Computed values

At the optB86b-vdW level, a Pd_Pt center (site 3 of 4) in tetragonal Fe₂CoPt₃ [P4/mmm] (16.7% Pd doping) shows a density of states within about 0.4 eV of the Fermi level of 0.946 states/eV per atom, a spin polarisation near the Fermi level of -44.02 %, a net spin moment of the cell of 16.95 μB and a largest spin moment on one atom of 2.825 μB.
At the GGA-PBEsol level, Ca3Mg3Pd5AuGa6 [P31m] (far pair) shows a density of states within about 0.4 eV of the Fermi level of 0.394 states/eV per atom and an interaction energy of the pair (negative for attraction) of -0.011 eV.
According to r2SCAN-L, an As_P center in rhombohedral Y₂PTe [R3̄m] (25% As doping) has a density of states within about 0.4 eV of the Fermi level of 0.368 states/eV per atom.
According to HSEsol, an O_C center in tetragonal YCoC [P4₂/mmc] (on 1 of 8 sublattice sites) has a density of states within about 0.4 eV of the Fermi level of 0.188 states/eV per atom, a spin polarisation near the Fermi level of -1.14 % and a largest spin moment on one atom of 1.883 μB.
At the GGA-PBEsol level, tetragonal CaIr₂SiGe [I4mm] shows a density of states within about 0.4 eV of the Fermi level of 0.304 states/eV per atom.
At the MS1 level, a neutral V_Nb center in monoclinic Hf₃Zr₃Nb₂N₈ [C2/m] (simulation box of 48 atoms) shows a density of states within about 0.4 eV of the Fermi level of 0.273 states/eV per atom.
At the r2SCAN meta-GGA level, ScZrFeSiGe [Cm] shows a density of states within about 0.4 eV of the Fermi level of 0.632 states/eV per atom and an energy of mixing from ScZrFeGe2 and ScZrFeSi2 in the C2/m structure of 0.114 meV/atom.
According to N12, YSi2 [P6/mmm] has a density of states within about 0.4 eV of the Fermi level of 0.531 states/eV per atom.
At the HSE06 hybrid DFT level, a neutral V_Ag center (next to 7 Ag and 6 Cu) in monoclinic Ag₅Cu₆Al [Cm] (simulation box of 36 atoms) shows a density of states within about 0.4 eV of the Fermi level of 0.223 states/eV per atom.
At the DFT-LDA level, an Al_Zn center in trigonal Ba₃Au₂Zn₂P₄ [P3̄m1] (on 1 of 8 sublattice sites) shows a density of states within about 0.4 eV of the Fermi level of 0.249 states/eV per atom.
At the HSEsol level, tetragonal La₂Rh₃AuGa₄ [P4̄m2] shows a density of states within about 0.4 eV of the Fermi level of 0.609 states/eV per atom.
At the HSE06 hybrid DFT level, PtCu6Zn [P-6m2] shows a density of states within about 0.4 eV of the Fermi level of 0.262 states/eV per atom.